Relaxed structures from a DFT study of F on As's site in Al8SbAs7 (F-43m)

They can include metastable forms and reference structures, such as a clean host or a free molecule. Learned potentials proposed many of the starting structures, and made any amorphous part.

A periodic cell (Al32As27FSb4, charge +2), relaxed in r2SCAN with forces of up to 0.11 eV/Å left:
64
Lattice="0 11.485 0 -11.485 0 0 0 0 11.485" pbc="T T T"
As -8.607 2.898 0.023
As -8.603 8.604 0.008
Al -4.286 1.406 1.36
Al -1.383 4.299 1.381
Al -7.174 10.037 1.438
Al -9.98 1.487 1.492
Al -7.22 4.283 1.51
Al -9.992 7.171 1.48
Al -4.241 7.236 1.455
Al -1.467 9.98 1.466
As -2.823 0.041 2.822
As -5.754 2.816 2.835
As -2.83 5.756 2.831
As -11.45 2.896 2.864
As -11.461 8.611 2.862
As -5.682 8.635 2.859
As -8.603 11.472 2.866
As -8.468 5.788 3
Al -3.983 3.978 3.981
Al -9.961 4.284 4.247
Al -1.455 7.236 4.244
Al -4.194 10.045 4.194
Al -7.214 1.436 4.265
Al -1.361 1.406 4.285
Al -10.034 10.039 4.299
Al -7.019 7.332 4.444
As -8.64 2.82 5.723
Sb -11.479 5.734 5.732
F -5.741 6.743 5.722
As -2.861 8.635 5.683
As -11.475 11.447 5.739
Sb -5.735 11.436 5.734
As -2.836 2.817 5.753
As -8.607 8.63 5.783
Al -4.435 7.333 7.03
Al -10.112 1.405 7.197
Al -4.265 1.436 7.213
Al -1.51 4.283 7.219
Al -10.013 7.229 7.222
Al -1.437 10.039 7.172
Al -7.273 10.04 7.273
Al -7.495 3.97 7.495
As -2.999 5.787 8.471
As -8.643 0.031 8.644
As -5.722 2.82 8.639
As -0.026 2.896 8.607
As -8.637 5.752 8.637
As -5.782 8.629 8.607
As -0.007 8.605 8.601
As -2.867 11.471 8.602
Al -1.493 1.484 9.981
Al -4.248 4.283 9.964
Al -7.223 7.229 10.014
Al -1.476 7.171 9.994
Al -10.003 9.974 10.003
Al -4.302 10.041 10.036
Al -7.196 1.406 10.111
Al -10.09 4.294 10.088
As -2.863 2.894 11.449
Sb -11.475 0.008 11.477
Sb -5.732 5.736 11.48
As -11.474 5.779 11.476
As -2.862 8.612 11.457
As -5.742 11.447 11.477

A periodic cell (Al32As27FSb4), relaxed in r2SCAN with forces of up to 0.11 eV/Å left:
64
Lattice="0 11.485 0 -11.485 0 0 0 0 11.485" pbc="T T T"
Sb -11.475 0.033 0.001
As -5.732 0.019 0.003
As -8.598 2.946 0.023
As -11.474 5.778 0.001
As -2.863 8.61 0.016
Al -4.29 1.475 1.398
Al -7.168 10.058 1.423
Al -9.986 1.536 1.485
Al -7.229 4.333 1.54
Al -1.455 4.345 1.464
Al -9.983 7.192 1.491
Al -4.25 7.242 1.533
Al -1.471 10.008 1.485
As -2.819 0.086 2.833
As -8.635 11.472 2.843
As -5.773 2.849 2.851
As -11.449 2.938 2.874
As -0.004 8.609 2.879
As -5.698 8.688 2.874
As -2.984 5.699 2.995
As -8.435 5.865 3.042
Al -7.258 1.455 4.228
Al -9.934 4.325 4.245
Al -4.195 10.089 4.207
Al -1.385 1.476 4.301
Al -1.522 7.241 4.263
Al -10.056 10.057 4.31
Al -4.428 4.135 4.436
Al -6.818 7.338 4.644
As -11.478 0.017 5.747
Sb -5.732 0.026 5.742
As -8.637 2.839 5.715
Sb -11.47 5.774 5.741
As -2.864 8.686 5.71
As -2.841 2.851 5.782
F -5.754 4.47 5.762
As -8.588 8.693 5.775
Al -4.626 7.335 6.837
Al -7.058 4.114 7.069
Al -10.089 1.469 7.189
Al -1.527 4.332 7.238
Al -9.939 7.246 7.218
Al -1.415 10.057 7.179
Al -4.218 1.457 7.267
Al -7.27 10.097 7.283
As -3.029 5.865 8.444
As -8.473 5.707 8.485
As -5.705 2.838 8.648
As -0.013 2.943 8.61
As -11.459 8.611 8.606
As -5.76 8.692 8.6
As -2.835 11.473 8.645
As -8.647 0.086 8.658
Al -4.236 4.325 9.944
Al -7.205 7.246 9.949
Al -1.476 1.534 9.997
Al -10.011 4.352 10.021
Al -1.479 7.191 9.995
Al -9.993 10.005 10.004
Al -7.179 1.468 10.102
Al -4.298 10.056 10.068
As -2.866 2.937 11.46
Sb -5.73 5.774 11.482
As -8.593 8.61 11.469

A periodic cell (Al32As27FSb4, charge +1, atomic moments summing to 0.3 μB), relaxed in r2SCAN with forces of up to 0.12 eV/Å left:
64
Lattice="0 11.485 0 -11.485 0 0 0 0 11.485" pbc="T T T"
As -2.868 2.905 0
As -2.863 8.607 0.017
Al -4.301 1.464 1.427
Al -10.06 7.201 1.414
Al -7.187 10.08 1.386
Al -10 1.519 1.477
Al -7.232 4.284 1.48
Al -1.47 4.332 1.472
Al -4.247 7.225 1.514
Al -1.491 10.016 1.486
As -5.715 8.684 2.833
As -8.636 11.474 2.841
As -2.859 0.045 2.858
As -11.483 2.903 2.87
As -5.78 2.87 2.864
As -8.593 5.78 2.885
As -0.019 8.612 2.86
As -2.99 5.706 2.992
Al -7.264 1.464 4.219
Al -1.516 7.231 4.245
Al -7.266 7.391 4.198
Al -4.239 10.054 4.24
Al -1.426 1.461 4.302
Al -9.995 4.281 4.25
Al -10.093 10.078 4.287
Al -4.446 4.179 4.449
As -11.48 0.037 5.738
Sb -5.737 0.033 5.735
As -8.624 2.859 5.704
Sb 0 5.768 5.737
As -2.834 8.686 5.714
As -2.863 2.865 5.779
F -5.748 4.644 5.773
As -8.634 8.678 5.751
Al -7.047 4.16 7.05
Al -10.056 1.453 7.181
Al -1.483 4.28 7.234
Al -9.959 7.222 7.221
Al -4.225 7.368 7.236
Al -7.231 10.049 7.234
Al -1.388 10.076 7.187
Al -4.219 1.46 7.265
As -8.481 5.707 8.482
As -8.616 0.034 8.616
As -11.476 2.902 8.609
As -5.706 2.855 8.625
As -2.889 5.777 8.587
As -11.456 8.604 8.603
As -5.75 8.676 8.631
As -2.84 11.471 8.637
Al -1.478 1.519 10
Al -10.006 4.33 10.007
Al -4.247 4.278 9.992
Al -7.224 7.229 9.957
Al -9.989 10.006 9.984
Al -7.18 1.452 10.057
Al -1.422 7.197 10.052
Al -4.289 10.074 10.09
Sb -11.479 0.013 11.477
As -5.738 0.037 11.481
As -8.607 2.901 11.477
As -11.481 5.743 11.476
Sb -5.738 5.768 11.478
As -8.606 8.61 11.455

A periodic cell (Al32As27FSb4, charge -2), relaxed in r2SCAN with forces of up to 0.30 eV/Å left:
64
Lattice="0 11.485 0 -11.485 0 0 0 0 11.485" pbc="T T T"
As -5.719 0.001 0.012
As -8.599 2.849 0.012
As -8.628 8.643 0.02
Sb -11.47 11.47 0.022
As -2.843 2.82 0.084
Al -10.147 7.196 1.369
Al -7.185 10.114 1.427
Al -9.99 1.496 1.521
Al -4.337 1.469 1.542
Al -7.216 4.232 1.525
Al -1.452 4.324 1.486
Al -4.249 7.234 1.468
Al -1.518 9.992 1.493
As -8.749 5.729 2.75
As -5.738 8.676 2.808
As -8.583 0.051 2.923
As -11.481 2.869 2.911
As -2.884 5.775 2.882
As -0.012 8.632 2.884
As -2.883 11.462 2.91
As -5.663 3.036 3.023
Al -7.272 7.196 4.018
Al -1.438 1.413 4.346
Al -7.191 1.598 4.301
Al -9.972 4.252 4.307
Al -1.534 7.269 4.278
Al -4.233 9.942 4.319
Al -10.029 10.049 4.317
F -6.18 5.915 4.506
Al -4.321 4.803 4.703
As -2.885 2.87 5.74
As -8.574 8.531 5.699
As -8.465 3.039 5.84
Sb -0.042 5.725 5.756
As -2.988 8.474 5.834
As -11.452 11.478 5.765
Sb -5.747 11.481 5.755
Al -4.559 6.36 6.906
Al -1.482 10.001 7.13
Al -9.955 1.475 7.153
Al -9.999 7.194 7.239
Al -7.188 9.908 7.234
Al -4.233 1.484 7.256
Al -1.481 4.169 7.27
Al -6.833 4.629 7.313
As -5.699 8.435 8.502
As -11.437 2.821 8.64
As -2.891 5.629 8.636
As -0.017 8.599 8.598
As -8.582 11.449 8.594
As -2.862 11.454 8.619
As -5.718 2.817 8.683
As -8.649 5.749 8.677
Al -1.488 1.46 10.013
Al -1.484 7.139 10.002
Al -7.251 7.261 9.994
Al -10.003 9.99 9.972
Al -4.346 9.983 9.984
Al -7.163 1.396 10.063
Al -4.227 4.171 10.068
Al -10.056 4.305 10.076
Sb -5.755 5.732 11.482
As -0.065 5.723 11.461
As -2.875 8.61 11.451

A periodic cell (Al32As27FSb4, charge -1, atomic moments summing to 0.3 μB), relaxed in r2SCAN with forces of up to 0.27 eV/Å left:
64
Lattice="0 11.485 0 -11.485 0 0 0 0 11.485" pbc="T T T"
As -8.603 2.844 0.013
Sb -5.749 5.731 0.028
As -0.042 5.712 0.002
Sb -11.477 11.467 0.017
As -2.858 2.84 0.082
Al -10.122 7.188 1.383
Al -7.193 10.106 1.397
Al -10.008 1.495 1.517
Al -4.345 1.476 1.537
Al -7.229 4.221 1.53
Al -1.482 4.332 1.517
Al -4.241 7.238 1.499
Al -1.514 10.002 1.507
As -8.731 5.723 2.784
As -5.741 8.699 2.801
As -8.607 0.018 2.892
As -2.885 0.001 2.91
As -0.018 2.868 2.907
As -0.008 8.623 2.877
As -5.706 3.004 3.036
As -2.945 5.757 2.965
Al -7.241 7.202 4.016
Al -7.222 1.531 4.274
Al -10.003 4.244 4.295
Al -1.51 7.249 4.265
Al -10.041 10.042 4.314
Al -4.251 9.975 4.297
Al -1.477 1.459 4.358
F -6.03 5.923 4.384
Al -4.539 4.786 4.739
As -8.558 8.528 5.694
Sb -5.745 0.001 5.768
As -8.562 2.92 5.789
As -2.94 2.938 5.764
Sb -0.03 5.727 5.769
As -2.918 8.548 5.787
As 0 11.478 5.76
Al -4.335 6.706 6.964
Al -10.007 1.421 7.177
Al -6.97 4.383 7.184
Al -9.965 7.185 7.231
Al -7.182 9.901 7.222
Al -1.447 10.013 7.17
Al -4.229 1.49 7.264
Al -1.482 4.188 7.283
As -5.683 8.437 8.508
As -11.45 2.822 8.643
As -8.586 5.71 8.624
As -11.47 8.586 8.602
As -8.572 11.434 8.594
As -2.86 11.453 8.627
As -5.716 2.836 8.676
As -2.848 5.672 8.669
Al -1.496 1.47 10.026
Al -7.228 7.225 9.988
Al -1.435 7.155 10.044
Al -9.994 9.986 9.978
Al -4.321 9.979 10.005
Al -7.173 1.403 10.057
Al -4.23 4.206 10.066
Al -10.041 4.292 10.067
As -5.719 0.005 11.479
As -8.618 8.617 11.48
As -2.861 8.604 11.473

A periodic cell (Al32As27FSb4, charge +2), relaxed in r2SCAN:
64
Lattice="0 11.485 0 -11.485 0 0 0 0 11.485" pbc="T T T"
As -8.582 8.605 0.005
Sb -5.773 5.59 0.15
Al -3.912 1.085 1.074
Al -1.354 4.305 1.433
Al -10.03 7.173 1.425
Al -7.167 10.034 1.446
Al -10.04 1.447 1.456
Al -4.27 7.224 1.487
Al -1.462 9.935 1.468
Al -7.39 4.122 1.617
As -2.795 5.781 2.831
As -8.633 11.477 2.832
As -11.456 2.871 2.866
F -6.779 2.866 2.874
As -8.636 5.745 2.917
As -11.442 8.615 2.865
As -5.738 8.609 2.868
As -2.809 11.454 2.897
Al -7.381 1.612 4.127
Al -4.279 10.001 4.243
Al -1.361 1.438 4.299
Al -10.042 4.283 4.291
Al -7.169 7.191 4.3
Al -1.459 7.296 4.266
Al -10.036 10.05 4.314
Al -3.907 4.668 4.654
Sb -5.768 0.148 5.593
As -8.634 2.908 5.747
As -8.586 8.626 5.733
As -2.888 8.647 5.742
As -11.46 11.48 5.742
As -2.807 2.842 5.77
As -5.747 5.762 5.762
Sb -0.017 5.785 5.781
Al -10.037 1.425 7.172
Al -4.275 1.495 7.223
Al -7.166 4.293 7.19
Al -4.293 7.208 7.207
Al -9.956 7.253 7.249
Al -7.204 10.049 7.177
Al -1.416 10.053 7.168
Al -1.462 4.272 7.291
As -8.587 0.008 8.599
As -11.44 2.874 8.609
As -5.737 2.869 8.614
As -8.582 5.736 8.616
As -2.885 5.751 8.643
As -11.474 8.616 8.609
As -5.757 8.61 8.611
As -2.885 11.48 8.577
Al -1.459 1.475 9.926
Al -7.169 1.44 10.033
Al -4.271 4.249 10.002
Al -10.03 4.316 10.05
Al -1.412 7.174 10.049
Al -9.956 9.975 9.972
Al -4.294 10.016 10.013
Al -7.205 7.172 10.051
As -2.796 2.905 11.445
Sb -0.017 11.445 11.438
As -8.637 2.824 11.479
As -11.454 5.75 11.475
As -2.883 8.583 11.471
As -5.747 11.461 11.461

A periodic cell (Al32As27FSb4), relaxed in r2SCAN:
64
Lattice="0 11.485 0 -11.485 0 0 0 0 11.485" pbc="T T T"
As -8.675 2.828 0.008
As -8.588 8.621 0.014
As -2.932 8.569 0.002
As -5.695 0.124 0.138
Sb -5.892 5.496 0.245
Al -10.079 1.432 1.45
Al -1.367 4.331 1.41
Al -10.041 7.178 1.436
Al -4.321 7.169 1.485
Al -1.519 9.931 1.487
Al -7.176 10.084 1.458
Al -4.094 1.545 1.551
Al -7.404 3.857 1.884
As -2.814 5.763 2.828
As -8.672 11.482 2.844
F -4.442 2.874 2.868
As -0.007 2.864 2.877
As -8.675 5.732 2.915
As -11.479 8.604 2.884
As -5.762 8.604 2.876
As -2.819 11.455 2.916
Al -7.386 1.848 3.895
Al -4.094 4.191 4.197
Al -1.375 1.399 4.343
Al -10.078 4.291 4.311
Al -7.177 7.129 4.302
Al -1.523 7.275 4.267
Al -10.04 10.04 4.319
Al -4.317 10.033 4.261
Sb -5.866 0.215 5.527
As -5.696 5.604 5.617
As -8.672 2.897 5.747
As -8.59 8.597 5.74
As -2.819 2.826 5.772
Sb -0.075 5.785 5.8
As -2.933 8.642 5.753
As -11.462 11.45 5.776
Al -7.176 4.285 7.143
Al -4.337 7.13 7.146
Al -10.041 1.422 7.187
Al -4.316 1.481 7.193
Al -9.981 7.239 7.25
Al -1.455 10.042 7.184
Al -7.211 10.06 7.168
Al -1.518 4.254 7.296
As -8.591 0.002 8.63
As -11.479 2.857 8.623
As -5.763 2.864 8.623
As -8.588 5.727 8.607
As -5.764 8.601 8.624
As -0.013 8.608 8.618
As -2.933 11.473 8.584
As -2.933 5.74 8.656
Al -1.523 1.474 9.951
Al -10.043 4.307 10.049
Al -9.982 9.977 9.987
Al -7.176 1.439 10.099
Al -4.321 4.256 10.056
Al -7.217 7.143 10.084
Al -1.454 7.175 10.051
Al -4.337 10.079 10.097
Sb -0.075 11.428 11.441
As -2.815 2.913 11.464
As -11.456 5.77 11.459

A periodic cell (Al32As27FSb4, charge -2), relaxed in r2SCAN with forces of up to 0.32 eV/Å left:
64
Lattice="0 11.485 0 -11.485 0 0 0 0 11.485" pbc="T T T"
As -11.449 5.737 0.013
As -8.613 8.595 0.022
As -8.473 2.92 0.094
Sb -5.875 5.505 0.258
Al -4.176 1.306 1.144
Al -9.96 1.52 1.425
Al -4.285 7.196 1.446
Al -1.411 4.338 1.459
Al -9.966 7.094 1.494
Al -7.19 10.049 1.454
Al -1.483 9.97 1.472
F -5.347 2.433 1.811
Al -6.576 3.785 2.493
As -2.878 0.022 2.827
As -11.463 2.888 2.868
As -8.491 5.667 2.936
As -2.85 5.795 2.87
As -11.463 8.596 2.864
As -5.754 8.609 2.877
As -8.666 11.472 2.854
Al -7.425 1.809 4.034
Al -4.578 4.477 4.133
Al -1.523 7.293 4.247
Al -4.325 10.069 4.231
Al -1.478 1.503 4.285
Al -10.003 4.309 4.291
Al -10.082 10.076 4.292
Al -7.217 7.204 4.366
Sb -5.872 0.187 5.576
As -2.994 2.971 5.618
As -0.043 0.041 5.718
As -2.93 8.681 5.737
As -8.694 2.925 5.837
As -5.769 5.835 5.835
Sb -0.051 5.798 5.764
As -8.652 8.667 5.761
Al -4.306 1.545 7.146
Al -10.099 1.452 7.185
Al -7.196 4.343 7.213
Al -1.571 4.261 7.196
Al -4.325 7.223 7.218
Al -7.225 10.071 7.186
Al -1.456 10.084 7.154
Al -9.999 7.255 7.264
As -2.925 0.027 8.549
As -8.641 0.015 8.6
As -5.755 2.884 8.622
As -0.024 2.904 8.591
As -2.899 5.764 8.64
As -5.786 8.607 8.633
As -0.026 8.64 8.619
As -8.631 5.755 8.658
Al -1.49 1.496 9.917
Al -4.311 4.297 10.05
Al -9.986 9.989 10.001
Al -4.317 10.021 9.995
Al -7.231 1.456 10.063
Al -9.993 4.245 10.118
Al -7.196 7.134 10.114
Al -1.417 7.163 10.065
As -2.788 2.906 11.416
As -5.763 11.409 11.401
Sb -0.024 0.015 11.456
As -2.885 8.607 11.458

A periodic cell (Al32As27FSb4, charge -1, atomic moments summing to 0.4 μB), relaxed in r2SCAN with forces of up to 0.26 eV/Å left:
64
Lattice="0 11.485 0 -11.485 0 0 0 0 11.485" pbc="T T T"
As -11.464 5.742 0.027
As -8.615 8.611 0.03
As -8.466 2.888 0.153
Sb -5.832 5.557 0.219
Al -4.195 1.327 1.145
Al -9.982 1.501 1.477
Al -1.427 4.323 1.455
Al -9.994 7.124 1.484
Al -4.279 7.215 1.469
Al -1.49 9.984 1.478
Al -7.184 10.059 1.456
F -5.412 2.468 1.741
Al -6.819 3.78 2.155
As -2.893 0.039 2.827
As -8.621 0.024 2.88
As -11.475 2.895 2.881
As -8.524 5.681 2.903
As -2.892 5.754 2.876
As -11.475 8.608 2.875
As -5.76 8.616 2.884
Al -7.347 1.841 4.077
Al -4.554 4.384 4.198
Al -4.318 10.069 4.231
Al -1.473 1.49 4.291
Al -10.014 4.32 4.285
Al -7.23 7.201 4.345
Al -1.538 7.273 4.251
Al -10.073 10.091 4.305
Sb -5.845 0.187 5.596
As -0.037 0.043 5.729
As -2.969 2.936 5.664
As -2.93 8.675 5.731
As -8.684 2.938 5.819
As -5.796 5.801 5.798
Sb -0.046 5.803 5.768
As -8.648 8.664 5.76
Al -10.08 1.45 7.184
Al -4.291 1.524 7.188
Al -7.205 4.34 7.223
Al -1.543 4.271 7.219
Al -4.323 7.2 7.183
Al -7.227 10.071 7.19
Al -1.448 10.072 7.152
Al -9.999 7.259 7.267
As -8.627 0.027 8.615
As -2.901 0.01 8.566
As -11.47 2.906 8.614
As -5.755 2.886 8.629
As -2.898 5.769 8.632
As -5.778 8.595 8.613
As -0.022 8.64 8.622
As -8.628 5.76 8.67
Al -1.466 1.488 9.924
Al -4.29 4.289 10.036
Al -9.982 9.993 10
Al -4.305 10.003 9.994
Al -7.193 1.445 10.079
Al -7.208 7.163 10.107
Al -1.417 7.166 10.063
Al -9.979 4.28 10.155
As -2.785 2.898 11.406
As -5.748 11.394 11.401
Sb -0.006 0.011 11.469
As -2.878 8.599 11.468

A periodic cell (Al32As27FSb4, charge +1, atomic moments summing to 0.3 μB), relaxed in r2SCAN with forces of up to 0.15 eV/Å left:
64
Lattice="0 11.485 0 -11.485 0 0 0 0 11.485" pbc="T T T"
As -5.72 0.024 0.024
As -8.572 8.609 0
Sb -5.783 5.599 0.135
Al -4.095 1.349 1.326
Al -1.369 4.318 1.42
Al -10.021 7.176 1.419
Al -7.154 10.049 1.436
Al -10.04 1.453 1.462
Al -4.26 7.218 1.482
Al -1.477 9.942 1.474
Al -7.375 4.117 1.617
As -2.798 5.777 2.831
As -8.646 11.459 2.834
F -6.864 2.848 2.884
As -11.467 2.871 2.866
As -8.632 5.748 2.911
As -11.439 8.613 2.864
As -5.736 8.608 2.864
As -2.809 11.462 2.889
Al -7.402 1.59 4.15
Al -4.26 10.002 4.233
Al -1.378 1.427 4.311
Al -10.039 4.277 4.281
Al -7.153 7.174 4.305
Al -1.477 7.288 4.255
Al -10.037 10.039 4.323
Al -4.097 4.41 4.387
Sb -5.758 0.144 5.594
As -5.719 5.714 5.714
As -8.575 8.617 5.733
As -2.887 8.64 5.745
As -11.461 11.474 5.75
As -2.809 2.849 5.759
As -8.647 2.907 5.764
Sb -0.019 5.787 5.778
Al -10.037 1.416 7.183
Al -4.258 1.504 7.22
Al -7.154 4.303 7.174
Al -4.298 7.176 7.172
Al -9.95 7.251 7.249
Al -7.194 10.047 7.174
Al -1.423 10.05 7.172
Al -1.476 4.263 7.278
As -8.576 0.004 8.604
As -11.439 2.874 8.608
As -5.735 2.872 8.613
As -8.573 5.737 8.614
As -2.881 5.755 8.632
As -11.473 8.615 8.607
As -5.739 8.619 8.603
As -2.886 11.478 8.584
Al -1.475 1.482 9.935
Al -7.153 1.431 10.047
Al -10.022 4.319 10.047
Al -4.258 4.253 10.001
Al -7.192 7.186 10.036
Al -1.415 7.177 10.045
Al -9.949 9.972 9.97
Al -4.298 10.051 10.047
As -2.796 2.906 11.445
Sb -0.019 11.442 11.436
As -8.634 2.822 11.473
As -11.448 5.756 11.467
As -2.882 8.589 11.467

A periodic cell (Al32As27FSb4, charge -1, atomic moments summing to 0.3 μB), relaxed in r2SCAN with forces of up to 0.40 eV/Å left:
64
Lattice="0 11.485 0 -11.485 0 0 0 0 11.485" pbc="T T T"
As -8.582 8.61 0.017
As -5.702 0.096 0.121
As -8.599 2.867 0.056
Sb -5.882 5.526 0.218
Al -1.39 4.325 1.431
Al -4.015 1.421 1.452
Al -10.021 1.453 1.468
Al -10.025 7.16 1.451
Al -4.302 7.16 1.482
Al -1.473 9.909 1.478
Al -7.175 10.063 1.47
Al -7.277 3.884 2.012
F -4.395 2.672 2.75
As -11.479 2.862 2.883
As -8.639 5.746 2.931
As -2.872 5.712 2.856
As -11.48 8.57 2.894
As -5.754 8.588 2.882
As -2.774 11.399 2.905
As -8.667 11.451 2.863
Al -7.412 1.867 3.904
Al -4.392 4.123 4.036
Al -1.407 1.422 4.342
Al -10.046 4.29 4.304
Al -7.164 7.135 4.349
Al -1.551 7.232 4.256
Al -10.051 10.028 4.317
Al -4.31 10.026 4.26
Sb -5.862 0.223 5.512
As -2.907 2.884 5.681
As -5.685 5.682 5.702
As -8.656 2.916 5.778
Sb -0.058 5.783 5.793
As -8.591 8.617 5.758
As -2.925 8.635 5.756
As -11.465 11.472 5.768
Al -10.037 1.442 7.189
Al -4.301 1.498 7.164
Al -1.556 4.248 7.239
Al -7.162 4.326 7.164
Al -4.356 7.169 7.195
Al -1.448 10.047 7.174
Al -7.199 10.087 7.164
Al -9.977 7.243 7.26
As -8.584 0.018 8.629
As -2.918 0.003 8.574
As -11.48 2.889 8.598
As -5.749 2.868 8.618
As -8.59 5.739 8.63
As -0.011 8.616 8.626
As -5.757 8.655 8.644
As -2.918 5.744 8.652
Al -1.486 1.478 9.929
Al -9.963 9.979 9.989
Al -7.168 1.459 10.103
Al -10.019 4.297 10.074
Al -4.311 4.263 10.053
Al -7.192 7.164 10.072
Al -1.443 7.162 10.057
Al -4.324 10.092 10.095
As -2.787 2.894 11.429
As -11.454 5.753 11.479
As -2.914 8.575 11.483
Sb -0.036 11.448 11.451

A periodic cell (Al32As27FSb4, charge -1, atomic moments summing to 0.3 μB), relaxed in r2SCAN with forces of up to 0.69 eV/Å left:
64
Lattice="0 11.485 0 -11.485 0 0 0 0 11.485" pbc="T T T"
As -8.603 2.811 0.01
As -2.886 2.865 0.011
As -11.471 5.716 0
Sb -5.857 5.496 0.224
Al -10.041 1.429 1.435
Al -4.467 1.489 1.391
Al -1.423 4.293 1.437
Al -10.012 7.106 1.45
Al -7.198 10.016 1.41
Al -4.295 7.163 1.48
Al -1.546 9.98 1.484
Al -7.15 3.67 1.9
As -2.925 0.053 2.837
As -11.466 8.618 2.848
As -8.665 11.428 2.815
As -11.475 2.855 2.863
As -8.549 5.644 2.875
As -2.78 5.814 2.869
As -5.753 8.594 2.86
F -5.028 3.517 3.268
Al -7.353 1.781 3.842
Al -4.298 10.043 4.229
Al -1.441 1.432 4.289
Al -10.011 4.265 4.276
Al -7.177 7.136 4.296
Al -1.468 7.306 4.265
Al -10.054 10.041 4.296
Al -4.119 4.465 4.414
Sb -5.847 0.202 5.517
As -8.636 2.862 5.734
As -8.606 8.6 5.717
As -2.911 8.655 5.738
As -0.014 11.473 5.722
As -2.826 2.878 5.774
As -5.728 5.743 5.766
Sb -0.023 5.767 5.764
Al -7.208 10.053 7.132
Al -10.062 1.426 7.156
Al -4.308 1.493 7.174
Al -7.187 4.275 7.165
Al -9.97 7.229 7.243
Al -4.313 7.185 7.19
Al -1.447 10.056 7.167
Al -1.476 4.256 7.287
As -11.474 2.849 8.634
As -5.758 2.853 8.618
As -8.605 5.71 8.62
As -2.897 5.743 8.644
As -5.777 8.588 8.601
As -0.018 8.596 8.6
As -8.626 11.458 8.574
As -2.926 11.476 8.569
Al -7.207 1.387 10.035
Al -1.544 1.483 9.972
Al -4.293 4.255 10.04
Al -9.99 9.957 9.972
Al -4.326 10.008 10.02
Al -10.025 4.269 10.079
Al -7.203 7.117 10.074
Al -1.431 7.157 10.064
As -5.767 11.42 11.432
Sb -0.061 11.431 11.431
As -8.618 8.565 11.475
As -2.91 8.569 11.475

A periodic cell (Al32As27FSb4, charge -2), relaxed in r2SCAN with forces of up to 0.37 eV/Å left:
64
Lattice="0 11.485 0 -11.485 0 0 0 0 11.485" pbc="T T T"
As -11.44 5.708 0.016
As -8.598 8.574 0.023
As -8.46 2.899 0.122
Sb -5.859 5.482 0.261
Al -4.121 1.256 1.206
Al -9.955 1.488 1.441
Al -4.271 7.176 1.449
Al -1.408 4.307 1.457
Al -9.962 7.077 1.487
Al -1.437 9.918 1.472
Al -7.177 10.026 1.46
F -5.115 2.319 2.136
Al -6.677 3.851 2.47
As -2.812 11.429 2.835
As -11.454 2.866 2.874
As -8.503 5.678 2.942
As -2.846 5.768 2.868
As -11.434 8.559 2.875
As -5.739 8.586 2.881
As -8.655 11.441 2.857
Al -7.408 1.806 3.992
Al -4.616 4.468 4.103
Al -1.507 7.254 4.25
Al -4.295 10.034 4.237
Al -1.463 1.467 4.291
Al -9.991 4.285 4.293
Al -10.065 10.054 4.304
Al -7.2 7.188 4.378
Sb -5.854 0.174 5.546
As -2.996 2.948 5.599
As -0.024 0.019 5.733
As -2.907 8.642 5.747
As -8.672 2.902 5.829
Sb -0.035 5.769 5.773
As -8.634 8.65 5.773
As -5.757 5.821 5.851
Al -4.297 1.521 7.135
Al -10.072 1.431 7.193
Al -1.572 4.235 7.189
Al -7.185 4.32 7.214
Al -4.313 7.205 7.236
Al -7.2 10.064 7.18
Al -1.444 10.058 7.161
Al -9.987 7.235 7.268
As -2.918 0.007 8.548
As -5.739 2.858 8.621
As -0.011 2.885 8.589
As -2.891 5.734 8.648
As -5.774 8.601 8.645
As -0.017 8.615 8.625
As -8.609 11.482 8.612
As -8.617 5.734 8.659
Al -1.476 1.468 9.914
Al -9.965 9.964 9.996
Al -4.308 10.018 10.014
Al -7.208 1.445 10.079
Al -9.977 4.227 10.121
Al -4.299 4.259 10.057
Al -7.184 7.114 10.112
Al -1.408 7.133 10.068
As -2.781 2.866 11.419
As -5.745 11.414 11.434
As -2.87 8.583 11.459
Sb -0.003 11.471 11.451

A periodic cell (Al32As27FSb4, charge -2), relaxed in r2SCAN with forces of up to 0.54 eV/Å left:
64
Lattice="0 11.485 0 -11.485 0 0 0 0 11.485" pbc="T T T"
As -11.455 5.729 0.009
As -8.602 8.596 0.01
As -8.485 2.936 0.115
Sb -5.881 5.525 0.234
Al -4.087 1.244 1.288
Al -9.968 1.509 1.43
Al -1.423 4.32 1.446
Al -4.282 7.196 1.438
Al -9.981 7.108 1.465
Al -1.419 9.903 1.458
Al -7.183 10.049 1.45
F -4.937 2.191 2.446
Al -6.822 3.967 2.437
As -2.759 11.383 2.848
As -8.666 11.46 2.842
As -11.465 2.883 2.866
As -2.869 5.774 2.851
As -11.436 8.557 2.877
As -5.751 8.602 2.872
As -8.56 5.74 2.967
Al -7.402 1.838 3.937
Al -4.667 4.455 4.03
Al -1.531 7.259 4.243
Al -4.298 10.043 4.231
Al -1.464 1.475 4.29
Al -10.021 4.297 4.301
Al -10.071 10.07 4.299
Al -7.205 7.222 4.384
Sb -5.86 0.204 5.519
As -3.011 2.962 5.574
As -0.022 0.036 5.735
As -2.916 8.655 5.747
As -8.67 2.913 5.806
As -5.76 5.827 5.824
Sb -0.06 5.785 5.778
As -8.642 8.678 5.777
Al -4.306 1.543 7.122
Al -10.073 1.452 7.191
Al -1.6 4.244 7.182
Al -7.197 4.343 7.195
Al -4.326 7.216 7.228
Al -7.202 10.102 7.17
Al -1.452 10.078 7.156
Al -9.998 7.253 7.258
As -2.93 0.03 8.541
As -8.608 0.027 8.616
As -5.755 2.88 8.609
As -0.032 2.897 8.583
As -2.909 5.746 8.649
As -8.629 5.751 8.646
As -5.774 8.637 8.633
As -0.024 8.634 8.616
Al -1.503 1.492 9.922
Al -9.972 9.988 9.985
Al -4.317 10.055 10.022
Al -7.21 1.479 10.088
Al -10.001 4.253 10.105
Al -4.319 4.271 10.056
Al -7.196 7.148 10.081
Al -1.419 7.15 10.054
Sb -0.014 0.004 11.442
As -2.821 2.874 11.441
As -2.88 8.598 11.448
As -5.741 11.464 11.463
